Q: What does PBEsol give for LiHg$_{2}$Al$_{2}$ (space group P4/nmm, No. 129)?
A: The theoretical density is 7.289 g/cm³, the average distance from each atom to its closest neighbor is 2.720 Å, the cell parameter a is 4.169 Å, the length of lattice vector c is 12.12 Å and the average distance from the Hg site to its first coordination shell is 2.856 Å.

Task: estimate the r²SCAN+D3(BJ) result for In4S3Te3 (space group C2/m).
Answer: theoretical density 5.597 g/cm³, average distance from each atom to its closest neighbor 2.664 Å, cell parameter a 19.98 Å, length of lattice vector b 3.961 Å, length of lattice vector c 7.074 Å and ∠(a, c) of the conventional cell 96.06 °

Q: What does PBEsol give for Ba$_{2}$LaTaO$_{6}$ (space group C2/m, No. 12)?
A: The theoretical density is 7.237 g/cm³, the average distance from each atom to its closest neighbor is 2.169 Å, the cell parameter a is 10.44 Å, the length of lattice vector b is 6.046 Å, the length of lattice vector c is 6.132 Å and the ∠(a, c) of the conventional cell is 125.1 °.

Q: What does PBE give for AuCr$_{2}$CoO$_{4}$ (space group C2/m, No. 12)?
A: The theoretical density is 7.555 g/cm³, the average distance from each atom to its closest neighbor is 1.974 Å, the cell parameter a is 12.06 Å, the length of lattice vector b is 3.010 Å, the length of lattice vector c is 5.186 Å and the ∠(a, c) of the conventional cell is 98.36 °.

Task: estimate the PBEsol result for cubic BaF2 (space group Fm-3m) (remark: doubtful).
Answer: theoretical density 4.967 g/cm³
In experiments on BaF2 (Fm-3m), the density is 4.886 g/cm³ (fluorite, 298 K, X-ray density).

Task: estimate the PBE result for h-ScN (space group P6$_{3}$/mmc, No. 194).
Answer: theoretical density 3.624 g/cm³, average distance from each atom to its closest neighbor 2.150 Å, cell parameter a 3.724 Å, length of lattice vector c 4.499 Å and ⟨d$_{NN}$⟩ (Sc site, 4-fold coordination) 2.175 Å
Experimentally, ScN (Fm-3m) has a density of 4.298 g/cm³ (X-ray).

Q: What does r2SCAN give for HfSnO$_{4}$ (space group Pnc2, No. 30)?
A: The theoretical density is 8.317 g/cm³, the average distance from each atom to its closest neighbor is 2.029 Å, the cell parameter a is 5.217 Å, the length of lattice vector b is 4.843 Å, the length of lattice vector c is 5.708 Å and the ⟨d$_{NN}$⟩ (Sn site, 7-fold coordination) is 2.249 Å.

Q: What does PBEsol give for In2Te3 (space group P61)?
A: The theoretical density is 5.769 g/cm³, the average distance from each atom to its closest neighbor is 2.792 Å, the cell parameter a is 7.617 Å, the length of lattice vector c is 21.05 Å and the ⟨d$_{NN}$⟩ (Te site, 3-fold coordination) is 2.888 Å.
Experimentally, In2Te3 (F-43m) has a density of 5.75 g/cm³.

Task: estimate the PBEsol result for NbP (space group P-6m2, No. 187).
Answer: theoretical density 6.608 g/cm³, average distance from each atom to its closest neighbor 2.523 Å, cell parameter a 3.291 Å, length of lattice vector c 3.320 Å and ⟨d$_{NN}$⟩ (Nb site, 6-fold coordination) 2.523 Å
Measurements on NbP (I41md) find a density of 6.504 g/cm³ (X-ray).

Task: estimate the PBEsol result for SnPbGe$_{2}$ (space group Pmm2, No. 25).
Answer: theoretical density 6.515 g/cm³, average distance from each atom to its closest neighbor 2.617 Å, cell parameter a 4.303 Å, length of lattice vector b 4.408 Å, length of lattice vector c 6.331 Å and ⟨d$_{NN}$⟩ (Pb site, 4-fold coordination) 2.791 Å

Q: What does PBE give for TaHf$_{2}$C$_{3}$ (space group Immm, No. 71)?
A: The theoretical density is 13.13 g/cm³, the average distance from each atom to its closest neighbor is 2.279 Å, the cell parameter a is 3.244 Å, the length of lattice vector b is 4.592 Å, the length of lattice vector c is 9.749 Å and the ⟨d$_{NN}$⟩ (Hf site, 6-fold coordination) is 2.308 Å.

Task: estimate the PBE result for ScTaN2F2 (space group P-4m2).
Answer: theoretical density 6.983 g/cm³, average distance from each atom to its closest neighbor 2.027 Å, cell parameter a 3.576 Å, length of lattice vector c 5.429 Å and ⟨d$_{NN}$⟩ (Sc site, 4-fold coordination) 2.022 Å

Task: estimate the PBEsol result for Fe$_{2}$Co$_{3}$Pt$_{3}$ (space group P4mm, No. 99).
Answer: theoretical density 14.48 g/cm³, average distance from each atom to its closest neighbor 2.514 Å, cell parameter a 3.734 Å, length of lattice vector c 7.187 Å and ⟨d$_{NN}$⟩ (Pt site, 12-fold coordination) 2.666 Å

Q: What does rVV10 give for WRe$_{3}$Se$_{5}$Te$_{3}$ (space group P3m1, No. 156)?
A: The theoretical density is 9.022 g/cm³, the average distance from each atom to its closest neighbor is 2.626 Å, the cell parameter a is 3.494 Å, the length of lattice vector c is 26.46 Å and the ⟨d$_{NN}$⟩ (Re site, 6-fold coordination) is 2.619 Å.

Task: estimate the PBEsol result for cubic perovskite CsMgF$_{3}$.
Answer: theoretical density 4.866 g/cm³, average distance from each atom to its closest neighbor 2.264 Å, cell parameter a 4.181 Å and ⟨d$_{NN}$⟩ (Mg site, 6-fold coordination) 2.091 Å

Task: estimate the PBE result for In$_{2}$O$_{3}$ (space group R-3, No. 148).
Answer: theoretical density 6.619 g/cm³, average distance from each atom to its closest neighbor 2.144 Å, cell parameter a 5.606 Å, length of lattice vector c 15.36 Å and shortest distance between indium and a neighbouring atom 2.127 Å
In the lab, In2O3 (phase not stated) shows a density of 7.179 g/cm³ (cubic).

Q: What does PBEsol give for BaCaCu$_{2}$Si$_{2}$ (space group Pmm2, No. 25)?
A: The theoretical density is 4.491 g/cm³, the average distance from each atom to its closest neighbor is 2.630 Å, the cell parameter a is 4.041 Å, the length of lattice vector b is 4.633 Å, the length of lattice vector c is 7.123 Å and the ⟨d$_{NN}$⟩ (Cu site, 3-fold coordination) is 2.354 Å.

Q: What does r2SCAN give for Pb$_{2}$HfTiO$_{6}$ (space group Fm-3m, No. 225) (+1% equibiaxial strain in (001))?
A: The theoretical density is 9.249 g/cm³, the average distance from each atom to its closest neighbor is 2.154 Å, the shortest Ti–neighbor distance in the first coordination shell is 1.946 Å, the longest Ti–X distance (X = first-shell neighbor) is 1.987 Å and the lattice strain perpendicular to the (001) planes is -0.664 %.

Task: estimate the PBEsol result for MoPt (space group P-6m2, No. 187).
Answer: theoretical density 16.12 g/cm³, average distance from each atom to its closest neighbor 2.757 Å, cell parameter a 2.779 Å, length of lattice vector c 4.483 Å and ⟨d$_{NN}$⟩ (Pt site, 12-fold coordination) 2.768 Å
In the lab, MoPt (phase not stated) shows a density of 15.7 g/cm³ (approximate).

Q: What does PBEsol give for Ga$_{3}$SbN$_{4}$ (space group P3m1, No. 156)?
A: The theoretical density is 6.297 g/cm³, the average distance from each atom to its closest neighbor is 1.975 Å, the cell parameter a is 3.213 Å, the length of lattice vector c is 11.42 Å and the ⟨d$_{NN}$⟩ (Sb site, 4-fold coordination) is 2.297 Å.

Q: What does PBEsol give for LuFe$_{2}$O$_{4}$ (space group R-3m, No. 166) ((10-10)-layered antiferromagnetic order)?
A: The theoretical density is 7.067 g/cm³ and the average distance from each atom to its closest neighbor is 1.978 Å.

Q: What does PBEsol give for HfMo$_{2}$N$_{3}$ (space group P-6m2, No. 187)?
A: The theoretical density is 10.99 g/cm³, the average distance from each atom to its closest neighbor is 2.190 Å, the cell parameter a is 2.905 Å, the length of lattice vector c is 17.06 Å and the ⟨d$_{NN}$⟩ (Hf site, 6-fold coordination) is 2.238 Å.

Q: What does PBEsol give for Hf$_{4}$TaC$_{5}$ (space group I4/mmm, No. 139)?
A: The theoretical density is 13.30 g/cm³, the average distance from each atom to its closest neighbor is 2.259 Å, the cell parameter a is 3.233 Å, the length of lattice vector c is 22.82 Å and the ⟨d$_{NN}$⟩ (Ta site, 6-fold coordination) is 2.263 Å.

Q: What does rev-vdW-DF2 give for TaMoTe4 (space group P-6m2)?
A: The theoretical density is 8.351 g/cm³, the average distance from each atom to its closest neighbor is 2.768 Å, the cell parameter a is 3.606 Å, the length of lattice vector c is 13.90 Å and the ⟨d$_{NN}$⟩ (Te site, 3-fold coordination) is 2.768 Å.